First-principles data

According to DFT-r2SCAN, a complex of a substitutional gallium impurity and a single vacancy in diamond cubic Si (space group Fd-3m, cubic) has a lowest energy found at a separation of 3.85 Å relative to the nearest-neighbor pair (charge state -1) of 0.58 eV, a lowest energy found at a separation of 4.52 Å relative to the nearest-neighbor pair (charge state -1) of 0.90 eV and a lowest energy found at a separation of 5.45 Å relative to the nearest-neighbor pair (charge state -1) of 0.90 eV. At the DFT-r2SCAN level, a complex of silicon-site arsenic and silicon-site germanium in 4H-SiC (space group P6_3mc, hexagonal) shows a lowest energy found at a separation of 4.36 Å relative to the nearest-neighbor pair (charge state +1) of -0.01 eV. According to DFT-r2SCAN, a complex of zirconium-site germanium and zirconium-site tantalum in monoclinic ZrO2 (space group P2_1/c, monoclinic) has a lowest energy found at a separation of 4.56 Å relative to the nearest-neighbor pair (charge state +1) of 0.19 eV. At the DFT-r2SCAN level, Lu on Hf's site next to Sn on Hf's site in monoclinic HfO2 (space group P21/c) shows a lowest energy found at a separation of 4.54 Å relative to the nearest-neighbor pair (charge state -1) of 0.05 eV. According to DFT-r2SCAN, a complex of titanium-site magnesium and an oxygen-site vacancy in anatase (TiO2) has a lowest energy found at a separation of 3.87 Å relative to the nearest-neighbor pair (charge state 0) of 0.28 eV, a lowest energy found at a separation of 4.24 Å relative to the nearest-neighbor pair (charge state 0) of 0.31 eV and a lowest energy found at a separation of 4.27 Å relative to the nearest-neighbor pair (charge state 0) of -0.18 eV. According to DFT-r2SCAN, Si on Al's site next to a vacancy of Al in wurtzite AlN (space group P63mc) has a lowest energy found at a separation of 4.37 Å relative to the nearest-neighbor pair (charge state -2) of 0.56 eV. According to DFT-r2SCAN, a complex of sulfur-site carbon and sulfur-site oxygen in tungstenite (WS2) (space group P6_3/mmc, hexagonal) has a lowest energy found at a separation of 4.44 Å relative to the nearest-neighbor pair (charge state -2) of -0.08 eV and a lowest energy found at a separation of 4.74 Å relative to the nearest-neighbor pair (charge state -2) of -0.01 eV. At the DFT-r2SCAN level, a complex of oxygen-site nitrogen and magnesium-site scandium in rock-salt MgO shows a lowest energy found at a separation of 3.64 Å relative to the nearest-neighbor pair (charge state 0) of 0.61 eV and a lowest energy found at a separation of 4.7 Å relative to the nearest-neighbor pair (charge state 0) of 0.66 eV. At the DFT-r2SCAN level, As on N's site next to In on Ga's site in wurtzite GaN (space group P63mc) shows a lowest energy found at a separation of 3.23 Å relative to the nearest-neighbor pair (charge state 0) of -0.61 eV, a lowest energy found at a separation of 3.73 Å relative to the nearest-neighbor pair (charge state 0) of -0.39 eV, a lowest energy found at a separation of 3.74 Å relative to the nearest-neighbor pair (charge state 0) of -0.34 eV and a lowest energy found at a separation of 4.54 Å relative to the nearest-neighbor pair (charge state 0) of -0.19 eV. At the DFT-r2SCAN level, a complex of silicon-site arsenic and silicon-site antimony in zinc-blende SiGe (an ordered alloy) shows a lowest energy found at a separation of 5.55 Å relative to the nearest-neighbor pair (charge state +2) of -0.08 eV. According to DFT-r2SCAN, a complex of gallium-site boron and gallium-site magnesium in cubic GaAs has a lowest energy found at a separation of 5.67 Å relative to the nearest-neighbor pair (charge state -1) of 0.06 eV. At the DFT-r2SCAN level, B on Ge's site next to a vacancy of Ge in diamond-cubic Ge (space group Fd-3m) shows a lowest energy found at a separation of 4.01 Å relative to the nearest-neighbor pair (charge state -1) of -0.07 eV, a lowest energy found at a separation of 4.71 Å relative to the nearest-neighbor pair (charge state -1) of -0.08 eV and a lowest energy found at a separation of 5.68 Å relative to the nearest-neighbor pair (charge state -1) of -0.06 eV.